| compound | space group | system | theory | remark | electron band mass [m0] |
|---|---|---|---|---|---|
| TlAgRb2F6 | C2/m, #12 | - | r²SCAN | - | 0.54 |
| C2H8N2 | P21/c | at 2 GPa | LDA | - | 0.62 |
| ordered InSb2O4Br0.5Cl0.5 | I4/mmm, #139 | - | AM05 | - | 0.23 |
| SnTl2F2Cl4 | C2/m, #12 | ε_biax = +2% in the (001) plane | vdW-DF-cx | - | 0.88 |
| Y4SiO8 | C2/m, #12 | pressurized to 1.5 GPa | mBJ | - | 1.50 |
| C8H10N2 | P21/c, #14 | pressurized to 2 GPa | non-SCC DFTB+LJ (tight binding) | doubtful | 9.32 |
| Mg2CaP2 | I4/mmm, #139 | - | HSE06 | doubtful | 0.34 |
| SrBa2S3 | P-3m1, #164 | - | HSE06 | - | 0.43 |